amorphous silicon oxycarbide with 9% C and no H (modelled as Si42C10O64), reaction Si-O + NH3 → Si-NH2 + H-O of one molecule with one Si-O bond, at one 1.66 Å bond picked as typical, with the attacked Si bonded to 3 O and 1 C, and the leaving O to 2 Si at an angle of 129° to the bond by PBE0-D3(BJ) on r2SCAN+rVV10 geometries (remark: the same calculation in r2SCAN+rVV10 missed its lab check on reaction energies; the glass is a bond-switching model) → reaction energy (from the free gas and the empty glass, negative if favourable) 0.86 eV
Ge(100)-(2×1):H with one H per dimer atom, reaction Ge-H* + SiH4 → Ge-SiH3* + H2, 1.28 nm² supercell by optB88-vdW//r2SCAN+rVV10 (remark: not checked against measurements; other bonds change too) → reaction energy (from the separated reactants to the adsorbed products) -0.42 eV, reaction energy (from the separated reactants to the separated products) -0.37 eV, desorption energy of the gaseous product 0.05 eV
amorphous HfSiO4, reaction Hf-O + H2 → Hf-H + H-O of one molecule with one Hf-O bond, mean over 3 typical bonds by PBE0-D3(BJ) on r2SCAN+rVV10 geometries (remark: the same calculation in r2SCAN+rVV10 missed its lab check on reaction energies; a learned potential made the glass; the search is unsure in glasses with a metal; at some sites the attacked bond doesn't fully break) → reaction energy (from the free gas and the empty glass, negative if favourable) 1.24 eV
H-covered Si(001)-2×1, with its top three layers of Ge, reaction H* + H* → H2(g) (recombinative desorption; both atoms leave one Ge atom) with both atoms from the first of two neighbouring top atoms that aren't dimerised (GeH-H and GeH-H), 2.36 nm² surface cell by ωB97M-V//r2SCAN+rVV10 with a CCSD(T) cluster correction (remark: not checked against measurements) → reaction energy (to the separated products) 1.07 eV, reaction energy (to the adsorbed products, before desorption) 1.27 eV
Ni–ligand bond breaking in Ni(CH$_{3}$N(CH$_{3}$)CH$_{2}$CHN(CH$_{3}$)CH$_{3}$)Cl$_{2}$* to produce NiCl$_{2}$* + CH$_{3}$N(CH$_{3}$)CH$_{2}$CHN(CH$_{3}$)CH$_{3}$* on the Al/Ni-terminated NiAl(110) slab by rev-vdW-DF2 (remark: this method puts whole depositions too far uphill) → reaction energy (each species adsorbed separately) -0.13 eV
the reaction MoO(acac)2* → MoO(acac)* + acac* on Mo(321), acac: acetylacetonate by optB88-vdW//rev-vdW-DF2 (remark: this method puts whole depositions too far uphill) → reaction energy (each species adsorbed separately) -1.39 eV
CHCCCHCHC(a) → CCHCHC(a) + CHC(a) on oxygen-precovered iridium (211) at 5.5 O nm⁻², surface cell area 1.09 nm² by optB88-vdW//rev-vdW-DF2 (remark: not checked against measurements) → reaction energy (each species adsorbed separately) -0.49 eV
bare ruthenium(0001), reaction TiI4 → TiI3* + I*, 1.01 nm² supercell by r2SCAN+rVV10 (remark: not checked against measurements; other bonds change too) → reaction energy (from the separated reactants to the adsorbed products) -6.61 eV
reaction CHNH2* → NH2* + CH* on Mo/Si-terminated tetragonal MoSi2(110) by optB88-vdW//rev-vdW-DF2 (remark: not checked against measurements) → reaction energy (each species adsorbed separately) -1.46 eV
hydroxylated (110) face of rutile SnO$_{2}$ with 4.7 terminal OH and 4.7 bridging OH per nm², reaction O-Sn(NMe2)3* + H2O → O-Sn(NMe2)2(OH)* + HNMe2 (co-reactant's ligand exchange; following O-H* + Sn(NMe2)4 → O-Sn(NMe2)3* + HNMe2; the grafted Sn is bonded to one O and one OH of the surface), 1.29 nm² surface cell by HSE06-D3(BJ)//r2SCAN+rVV10 (remark: not checked against measurements; other bonds change too; sensitive to the slab's thickness) → reaction energy (from the separated reactants to the separated products) -0.86 eV
the reaction Ti(NH2)CpCl* → Ti(NH2)(Cp)* + Cl* on N/Ti-terminated TiN(100) by rev-vdW-DF2 (remark: this method puts whole depositions too far uphill) → reaction energy (each species adsorbed separately) 0.75 eV
amorphous SiBCN containing 8 atomic percent hydrogen (modeled as Si$_{28}$B$_{24}$N$_{54}$C$_{8}$H$_{10}$), reaction Si-N + H2 → Si-H + H-N of one molecule with one Si-N bond, for one 1.75 Å Si–N linkage taken as typical, its attacked Si having 4 bonds to N and its outgoing N having 1 to B and 2 to Si, at 109° and 129° to the linkage by r2SCAN on r2SCAN+rVV10 geometries (remark: the same calculation in r2SCAN+rVV10 missed its lab check on reaction energies; the glass is a bond-switching model; other bonds change too; this glass's gap and easiest reactions may be those of defects; the attacked bond doesn't fully break) → reaction energy (from the free gas and the empty glass, negative if favourable) 2.04 eV
clean Si(001)-2×1 with −1.5% in-plane biaxial strain, reaction Sn (adatom) + Si (top layer) → Sn (top layer) + Si (adatom) (an adatom's exchange into the top layer), 2.29 nm² surface cell by rev-vdW-DF2//r2SCAN+rVV10 (remark: not checked against measurements; a bare dimer is flat rather than buckled in some state) → reaction energy 0.25 eV
reaction Ti(C$_{2}$H$_{5}$)(CH$_{3}$)Cl$_{2}$* → Ti(CH$_{3}$)Cl$_{2}$* + C$_{2}$H$_{5}$* on Al-terminated γ-TiAl(110) by optB88-vdW//rev-vdW-DF2 (remark: this method puts whole depositions too far uphill) → reaction energy (each species adsorbed separately) 0.31 eV
Ta–ligand bond breaking in Ta(N(CH$_{3}$)$_{2}$)5* to form Ta(N(CH$_{3}$)$_{2}$)4* and N(CH$_{3}$)$_{2}$* on the Si-terminated TaSi$_{2}$(10$\bar{1}$2) slab by r2SCAN+rVV10//rev-vdW-DF2 (remark: this method puts whole depositions too far uphill) → reaction energy (each species adsorbed separately) -2.38 eV
a-InGaZnO$_{4}$ (6.9 OH/nm²), reaction O-H* + HfCl4 → O-HfCl3* + HCl at a full inhibitor layer of (dimethylamino)trimethylsilane (bound by SiMe3(NMe2) + H* → SiC3H9* + C2H7N; 3.4 per nm²), 1.16 nm² supercell by optB88-vdW//r2SCAN+rVV10 (remark: not checked against measurements; a product has no bond to the surface, and might desorb; a surface atom is drawn up, over an unknown barrier; one patch of a glass that a learned potential made; the slab has a lower form) → reaction energy (from the separated reactants to the separated products) 0.78 eV
the reaction Al(N(CH3)2)Cl2* → AlCl2* + N(CH3)2* on Al-terminated RuAl(100) by r2SCAN+rVV10//rev-vdW-DF2 (remark: this method puts whole depositions too far uphill) → reaction energy (each species adsorbed separately) 1.39 eV
SiHF$_{2}$(ads) → SiF$_{2}$(ads) + H(ads) on Si-terminated CoSi$_{2}$(111) by rev-vdW-DF2 (remark: not checked against measurements) → reaction energy (each species adsorbed separately) -0.14 eV
SiClF$_{2}$(ads) → SiClF(ads) + F(ads) on Si-terminated Mo$_{5}$Si$_{3}$(110) by RPBE//rev-vdW-DF2 (remark: not checked against measurements) → reaction energy (each species adsorbed separately) -0.02 eV
ligand dissociation (Al(N(CH$_{3}$)$_{2}$)3F* → Al(N(CH$_{3}$)$_{2}$)2F* + N(CH$_{3}$)$_{2}$*) on the Al/Ir termination of IrAl(110) by RPBE//rev-vdW-DF2 (remark: this method puts whole depositions too far uphill) → reaction energy (each species adsorbed separately) -0.87 eV
CN* → C* + N* on the Si-terminated (111) surface of NiSi$_{2}$ by r2SCAN+rVV10//rev-vdW-DF2 (remark: not checked against measurements) → reaction energy (each species adsorbed separately) 2.58 eV
a-HfO$_{2}$ (6.7 OH/nm²), reaction O-H* + MoO2Cl2 → O-MoO2Cl* + HCl at a full inhibitor layer of trimethoxy(propyl)silane (bound by Si(nPr)(OMe)3 + H* → SiC5H13O2* + CH4O; 2.5 per nm²), 1.19 nm² supercell by HSE06-D3(BJ)//r2SCAN+rVV10 (remark: not checked against measurements; one patch of a glass that a learned potential made; other bonds change too) → reaction energy (from the separated reactants to the separated products) -0.27 eV
the reaction TiHCpCl2* + H* → TiCpCl2* + H2* on Al-terminated Al3Ti(110) by rev-vdW-DF2 (remark: this method puts whole depositions too far uphill) → reaction energy (each species adsorbed separately) 0.37 eV
CH$_{3}$CHCH$_{2}$(ads) → CH$_{2}$CHCH$_{2}$(ads) + H(ads) on the Ni(111) surface by r2SCAN+rVV10//rev-vdW-DF2 (remark: not checked against measurements) → reaction energy (each species adsorbed separately) -0.30 eV
surface decomposition of OSiO* to SiO* + O* on the Si termination of TiSi$_{2}$(111) in the C54 phase by rev-vdW-DF2 (remark: not checked against measurements) → reaction energy (each species adsorbed separately) 0.13 eV
CH$_{2}$NC* → CHNC* + H* on Co/Si-terminated CoSi(100) by rev-vdW-DF2 (remark: not checked against measurements) → reaction energy (each species adsorbed separately) 0.31 eV
SiH$_{2}$OH(ads) → SiHOH(ads) + H(ads) on Si-terminated Mo$_{3}$Si(110) by r2SCAN+rVV10//rev-vdW-DF2 (remark: not checked against measurements) → reaction energy (each species adsorbed separately) 0.13 eV
a-Ta$_{2}$O$_{5}$ (4.7 OH/nm²), reaction O-H* + HfCp2Cl2 → O-Hf(C5H5)2Cl* + HCl (HfCp2Cl2 = dichlorobis(cyclopentadienyl)hafnium), 1.27 nm² supercell by rev-vdW-DF2//r2SCAN+rVV10 (remark: not checked against measurements; one patch of a glass that a learned potential made; the slab has a lower form) → reaction energy (from the separated reactants to the adsorbed products) -0.84 eV, reaction energy (from the separated reactants to the separated products) -0.45 eV, reaction energy (from the separated reactants to the separated products, with the surface annealed) -0.57 eV, desorption energy of the gaseous product 0.39 eV
the reaction WOCl3* → WOCl2* + Cl* on W(110) by optB88-vdW//rev-vdW-DF2 (remark: this method puts whole depositions too far uphill) → reaction energy (each species adsorbed separately) -0.30 eV
amorphous Si$_{3}$N$_{4}$ surface with 4.3 NH$_{2}$ nm⁻² and 4.3 NH nm⁻², reaction N-H* + SiH3(NSi2H6) → N-SiH3* + disilazane, 1.16 nm² supercell by HSE06-D3(BJ)//r2SCAN+rVV10 (remark: not checked against measurements; its edge-sharing tetrahedra may be unusually reactive; one patch of a glass that a learned potential made; the slab has a lower form) → reaction energy (from the separated reactants to the adsorbed products) -0.97 eV, reaction energy (from the separated reactants to the separated products) -0.35 eV, desorption energy of the gaseous product 0.62 eV
the reaction CH2C(CH2)NC(CH3)NCCH2* → CH3C(N)NC(CH2)CH2* + CH2C* on Ni-terminated δ-Ni2Si(100) (axes b < a < c) by RPBE//rev-vdW-DF2 (remark: not checked against measurements) → reaction energy (each species adsorbed separately) -0.23 eV
the reaction AlH2(N(CH3)2)* → AlH(N(CH3)2)* + H* on Al/Rh-terminated RhAl(110) by r2SCAN+rVV10//rev-vdW-DF2 (remark: this method puts whole depositions too far uphill) → reaction energy (each species adsorbed separately) -0.11 eV